First-principles data

Calculations on MgWO4(110) on top of CuBS2(101) with r2SCAN+rVV10 with HSE06 band edges yield a valence offset (film less substrate) of -3.35 eV and a conduction offset (film less substrate) of -1.27 eV.
Calculations on I-42d ZnSnAs2(101) on P3121 Te(10-10) with r2SCAN+rVV10 with HSE06 band edges yield a valence offset (film less substrate) of 0.145 eV and a conduction offset (film less substrate) of 0.377 eV.